Sr6PN2F3 (space group C2/m, monoclinic) was studied in r2SCAN shifted to the HSE06 gap, where its computed onset energy in excess of the band gap Eg equals 0.25 eV, its direct optical absorption onset E_onset at 10 μm⁻¹ equals 2.88 eV, its α at 589 nm (direct transitions only) equals 0.22 per μm and its theoretical maximum power conversion efficiency of a 0.5 μm thick solar cell from direct absorption equals 16.4 %.